DFT results

DFT (r2SCAN) predicts that Hf3GeO8 (I-42m) has an elongation of the equilibrium shape of 1, a flatness of the equilibrium shape of 1.138, a mean surface energy of the equilibrium shape of 1.56 J/m², a formation energy of a 5 nm particle of -3.169 eV per atom and a sphericity of the equilibrium shape of 0.95.

DFT (r2SCAN) gives MnRhGe (Ima2) an elongation of the equilibrium shape of 1, a flatness of the equilibrium shape of 1.12, a share of the equilibrium shape on its main form of face of 42 %, a mean surface energy of the equilibrium shape of 1.517 J/m², a formation energy of a 5 nm particle of -0.353 eV per atom and a sphericity of the equilibrium shape of 0.94.

r²SCAN+rVV10 gives Hf7N8 (P-1) an elongation of the equilibrium shape of 1.02, a flatness of the equilibrium shape of 1.042, a share of the equilibrium shape on its main form of face of 29 %, a mean surface energy of the equilibrium shape of 1.93 J/m², a formation energy of a 5 nm particle of -1.778 eV per atom and a sphericity of the equilibrium shape of 0.84.

DFT (r2SCAN) predicts that Mn$_{6}$GeSi (P4/mmm) has an elongation of the equilibrium shape of 1, a flatness of the equilibrium shape of 1.04, a mean surface energy of the equilibrium shape of 1.678 J/m², a formation energy of a 5 nm particle of -0.050 eV per atom and a sphericity of the equilibrium shape of 0.92.

DFT (r2SCAN) gives V$_{2}$Co$_{21}$B$_{6}$ (Fm$\bar{3}$m) an elongation of the equilibrium shape of 1, a flatness of the equilibrium shape of 1, a mean surface energy of the equilibrium shape of 2.78 J/m², a formation energy of a 5 nm particle of 0.036 eV per atom and a sphericity of the equilibrium shape of 0.98.

r²SCAN+rVV10 predicts that Ag$_{2}$InTe$_{3}$ (Cc) (remark: with most of the surface rearranged) has an elongation of the equilibrium shape of 1.05, a flatness of the equilibrium shape of 1.02, a mean surface energy of the equilibrium shape of 0.398 J/m², a formation energy of a 5 nm particle of -0.081 eV per atom and a sphericity of the equilibrium shape of 0.96.

DFT (r2SCAN) gives Ta3Ga2 (P4/mbm) an elongation of the equilibrium shape of 1, a flatness of the equilibrium shape of 1.013, a share of the equilibrium shape on its main form of face of 59 %, a mean surface energy of the equilibrium shape of 2.50 J/m², a formation energy of a 5 nm particle of -0.044 eV per atom and a sphericity of the equilibrium shape of 0.96.

DFT (r2SCAN) predicts that La$_{4}$Al$_{3}$O$_{10}$ (I4/mmm) has an elongation of the equilibrium shape of 1, a flatness of the equilibrium shape of 1.317, a mean surface energy of the equilibrium shape of 1.22 J/m², a formation energy of a 5 nm particle of -3.406 eV per atom and a sphericity of the equilibrium shape of 0.92.